First-principles data

Cu3MoTi4 in P4/mmm, neutral Mo vacancy (V_Mo), 32-atom simulation cell by r2SCAN meta-GGA → mean outward NN displacement Δr around the defect -0.026 angstrom, displacement d_max of the most displaced host atom 0.107 angstrom
PdCo4 (10-11) in R-3m, thickness t = 6.6 Å by DFT (PBEsol) → DOS within ~0.2 eV of EF 1.141 states/eV per atom, electron spin polarization in an energy window around EF -70.55 %, largest on-site spin moment 1.978 Bohr magnetons
Si2Te3S in P1 by rev-vdW-DF2 → Hill shear modulus 6.63 GPa, E_VRH 17.03 GPa, νH 0.285
LaNiCu2 in P-1, (001) surface, 12.0 Å film by SG4 → DOS within ~0.2 eV of EF 0.639 states/eV per atom
Cs2CuAuI6 in I4/mmm, (100) surface, 12.1 Å film by HSE06 hybrid DFT → surface formation energy 0.1 J/m^2
CoSc2Mg in P4/mmm, Hf-for-Sc substitution (Hf_Sc), sublattice concentration 1/16 by HISS → total spin magnetic moment of the cell 9.131 Bohr magnetons, largest on-site spin moment 1.750 Bohr magnetons
GaCuPdIr (110) in F-43m, thickness t = 4.2 Å by HSE06 hybrid DFT → work function φ 5.0 eV
CuYMgP2 in P3m1 by r2SCAN meta-GGA → theoretical maximum gap around the Fermi energy 0.439 eV, theoretical highest occupied to lowest unoccupied eigenvalue gap 0.439 eV